DFT results

compound; symmetry; method; heat of formation [eV atom⁻¹]
C15H11NO3S; No. 2; r2SCAN+rVV10; -0.1